InV2O6 (P-1)
functional: r²SCAN+U
mean atomic volume: 11.4 Å³ per atom

Ta4GeB (P4/mcc), (001) surface
functional: r²SCAN
surface formation energy: 2.68 J/m²

PbAl2O4 (Ama2)
functional: DD-r²SCANH with spin-orbit coupling
DD-r2SCANH minimum direct gap minus fundamental gap: 0.00 eV

Cd2GeI6 (R-3m)
functional: r²SCAN+rVV10
net spin moment: 0.00 μB/atom

ZrSi2-type HfSi2
functional: Eliashberg theory (on r²SCAN's linear response, with PBEsol's spin-orbit correction)
γ (r2SCAN, with SOC correction if any): 1.95 mJ/(mol K²)
anisotropic Migdal–Eliashberg critical temperature Tc (r²SCAN, SOC-corrected where applicable): 0.0 K
electron-phonon mass enhancement parameter λ: 0.26
Tc (isotropic Migdal–Eliashberg): 0.0 K
λ × mean-squared phonon energy from r2SCAN (SOC correction included, if any): 232 meV²
r2SCAN logarithmically averaged phonon energy ħω_log, with the spin-orbit coupling correction if any: 23.7 meV

In2Ga4O9 (C2/m)
functional: r²SCAN
shear modulus: 67 GPa
Young's modulus E: 176 GPa

Mg7In5 (Cmmm)
functional: r²SCAN
theoretical density: 4.59 g/cm³
energy above the convex hull of competing phases: 5 meV per atom
cohesive energy: 2.13 eV/atom
D(EF): 0.37 per eV per atom

Cu2GeTe2Se (Imm2)
functional: r²SCAN
theoretical density: 5.90 g/cm³
energy above the convex hull of competing phases: 29 meV per atom
cohesive energy: 3.28 eV/atom
D(EF): 0.20 per eV per atom